Computed values

Calculations on an intermetallic Pt4Ni4Ga(110) slab (I4/mmm, no. 139) (film thickness 11.1 Å) with GGA-PBEsol yield a surface energy of 2.27 J/m^2.

With HSE06, we obtain for an intermetallic HfPtPdCu(100) slab (I-4m2, no. 119) (film thickness 7.9 Å) (remark: doubtful: it includes the strain energy of another functional's geometry) a surface energy of 2.15 J/m^2.

Calculations on a (10-10)-oriented surface of KRhTe2 (potassium rhodium telluride) (P-3m1, no. 164) (film thickness 7.1 Å) with HSE03+SOC (remark: doubtful: it includes the strain energy of another functional's geometry) yield a surface energy of 0.46 J/m^2.

Calculations on the (010) surface of Ti6Ir5 (Cmmm) (6.3 Å film) with HSE06 (remark: doubtful: it includes the strain energy of another functional's geometry) yield a surface energy of 2.04 J/m^2.

Calculations on an InGa4PAs4(010) slab (Imm2, no. 44) (film thickness 6.0 Å) with r²SCAN yield a surface energy of 0.75 J/m^2.

With PET-MAD-S 1.6 (machine-learned potential), we obtain for the (100) surface of Rh2AgGa2 (P4/mbm) (3.5 Å film) a surface energy of 1.73 J/m^2.

With PET-MAD-S 1.6 (machine-learned potential), we obtain for the (001) surface of Y2Pt2In3 (C2/m) (20.3 Å film) a surface energy of 1.16 J/m^2.

Calculations on the (100) surface of Sr2Pt4Si3 (I-4m2) (6.2 Å film) with HSE06 (remark: doubtful: it includes the strain energy of another functional's geometry) yield a surface energy of 1.12 J/m^2.

With r²SCAN, we obtain for a CdHg4Se2Te3(11-20) slab (R3m, no. 160) (film thickness 6.8 Å) a surface energy of 0.19 J/m^2.

With HISS, we obtain for a (010)-oriented surface of Na5InO4 (sodium indium oxide) (Pmmn, no. 59) (film thickness 3.8 Å) (remark: doubtful: it includes the strain energy of another functional's geometry) a surface energy of 0.82 J/m^2.

With HSE06, we obtain for an intermetallic Sc3Pt2(10-10) slab (P-3m1, no. 164) (film thickness 15.7 Å) (remark: doubtful: it includes the strain energy of another functional's geometry) a surface energy of 1.82 J/m^2.

Calculations on a KGeO6I(11-20) slab (P312, no. 149) (film thickness 7.6 Å) with GGA-PBEsol yield a surface energy of 0.93 J/m^2.

With BEEF-vdW, we obtain for the (110) surface of Pd5Sn (Cmme) (6.8 Å film) (remark: doubtful: it includes the strain energy of another functional's geometry) a surface energy of 1.16 J/m^2.

With r²SCAN, we obtain for the (11-20) surface of SrMgAu2Ge2 (P-3m1) (6.6 Å film) a surface energy of 0.89 J/m^2.

With PET-OMat-S (machine-learned potential), we obtain for the (100) surface of IrGeP (Pmn21) (10.1 Å film) a surface energy of 1.41 J/m^2.

With r²SCAN+SOC, we obtain for an intermetallic CaAu2Zn5(010) slab (Immm, no. 71) (film thickness 11.1 Å) (remark: doubtful: it includes the strain energy of another functional's geometry) a surface energy of 1.00 J/m^2.

Calculations on a (100)-oriented surface of Ti5Te (titanium telluride) (Cmmm, no. 65) (film thickness 8.1 Å) with LDA (remark: doubtful: it includes the strain energy of another functional's geometry) yield a surface energy of 1.68 J/m^2.

With HSE06, we obtain for a (001)-oriented surface of HfZr2Ti2N5 (hafnium zirconium titanium nitride) (Immm, no. 71) (film thickness 15.6 Å) (remark: doubtful: it includes the strain energy of another functional's geometry) a surface energy of 2.78 J/m^2.

Calculations on a (100)-oriented surface of Cs2PdTe2 (cesium palladium telluride) (Immm, no. 71) (film thickness 4.1 Å) with HISS (remark: doubtful: it includes the strain energy of another functional's geometry) yield a surface energy of 0.39 J/m^2.

With GGA-PBEsol, we obtain for the (010) surface of Ag2TlAsS4 (I222) (10.2 Å film) a surface energy of 0.18 J/m^2.

Calculations on an intermetallic Pd6CuAl2(001) slab (Fmmm, no. 69) (film thickness 6.1 Å) with r²SCAN yield a surface energy of 1.69 J/m^2.

With r²SCAN+rVV10, we obtain for an intermetallic Co3AuSn2(10-10) slab (P-3m1, no. 164) (film thickness 14.9 Å) (remark: doubtful: it includes the strain energy of another functional's geometry) a surface energy of 1.33 J/m^2.

Calculations on a (010)-oriented surface of CaZn2AlSi (calcium zinc aluminum silicide) (Imm2, no. 44) (film thickness 12.3 Å) with LDA (remark: doubtful: it includes the strain energy of another functional's geometry) yield a surface energy of 1.17 J/m^2.

Calculations on a (11-20)-oriented surface of Ta3WC3 (tantalum tungsten carbide) (R3m, no. 160) (film thickness 4.6 Å) with HSE06 (remark: doubtful: it includes the strain energy of another functional's geometry) yield a surface energy of 3.39 J/m^2.